Computed values

[OFR2] InGa5P2As4 in #8, In_{Ga}^0 defect (site 2 of 5), 36-atom supercell, referenced to the pure elements (remark: doubtful: it includes the strain energy of another functional's geometry): energy of formation = 0.23 eV
[r²SCAN] indium aluminum arsenide (InAl5As6) in #6: calculated VBM–CBM gap = 1.65 eV
[HSE] molybdenum mononitride in #159, Zn_{Mo} defect (site 1 of 2), 1 of 24 replaced (remark: doubtful: the cells may differ in a second way, such as a distortion that only some of them made, so their differences needn't come from the stated change): energy of substitution = 1.95 eV
[r²SCAN] Ti-Pd-Sn compound TiPd12Sn3 in #123, Sb_{Sn} defect (site 2 of 2), 1 of 6 replaced: cell parameter a = 3.977 Å, unit cell dimension c = 15.90 Å, average distance from the dopant site to its 12 nearest neighbors = 2.835 Å, volume change per atom = 0.137 %
[DFT-LDA] La-Pd-Ga compound LaPdGa in #189: DOS near E_F (about ±0.4 eV) = 0.629 states/eV per atom
[DFT-LDA] Ba4Pd4Li3AgZn4 in #160: DOS near E_F (about ±0.4 eV) = 0.525 states/eV per atom
[r²SCAN] Ca-Rh-In compound Ca3Rh8In in #160, Pd_{Rh} defect (site 2 of 4), 1 of 32 replaced: cell parameter a = 5.264 Å, unit cell dimension c = 25.90 Å, average distance from the dopant site to its 6 nearest neighbors = 2.703 Å, volume change per atom = 0.229 %
[B1WC] ZrSnS3Se in #44: calculated widest band gap in the vicinity of the Fermi level = 0.742 eV, calculated ε(lowest unoccupied) − ε(highest occupied) = 0.742 eV